formula & symmetry & system & theory & remark & result \\
\hline
Pd2AuCu2 & Cmcm & - & vdW-DF3-opt2 & - & heat of formation -0.12 eV per atom \\
Na2Te2AsPO10 & P1 & - & MACE-MPA-0 (machine-learned potential) & - & Hill-averaged shear modulus GH 20.92 GPa; E_Hill 51.40 GPa; Γ-point frequency of the computational cell's topmost phonon branch 1049 1/cm; mixing energy relative to NaTePO5 and NaTeAsO5 in the P-1 structure 0.841 meV per atom; Poisson's ratio (Voigt–Reuss–Hill average) 0.229; longitudinal wave velocity of the polycrystalline aggregate 3.873 km s⁻¹ \\
Ta-Nb-Co compound Ta2NbCo9 & R-3m & - & r2SCAN & - & heat of formation -0.06 eV per atom \\
Ba2CN2Br2(010) surface & C2/m & film 9.2 angstroms in thickness & PBEsol & - & surface energy γ 0.33 J m⁻² \\
rubidium silver rhodium chloride Rb2AgRhCl6 & Fm-3m & - & PBEsol & - & lowest optical phonon frequency at Γ (imaginary shown as negative) -28.55 1/cm \\
Zr-Pt-Pd-Al compound Zr2PtPdAl2 & P-6m2 & substitutional Au impurity at the Pd site (AuPd), 1/6 substitution & r²SCAN+SOC & doubtful & substitution energy E_sub 0.09 eV \\
V-Ni-Al compound VNi4Al & C2/m & - & r²SCAN+rVV10 & - & density of states within about 0.4 eV of the Fermi energy 0.791 states/eV per atom \\
Co-Cu-Al compound Co2CuAl2 & Fmmm & - & r2SCAN & - & magnetic moment per atom 0.55 μ_B/atom \\